Cs2CoSe2 [Ibam], +0.8% biaxial strain in the (100) plane; PET-OMat-S (machine-learned potential) (remark: not the ground state); E_strain 0.517 meV per atom; avg. in-plane stress (+ = tension) 0.277 GPa
W2ReO9 [Cmmm], +0.75% uniaxial strain along [100]; PET-OMAD-S (machine-learned potential); E_strain 0.521 meV per atom; axial stress under uniaxial loading (tensile positive) 1.652 GPa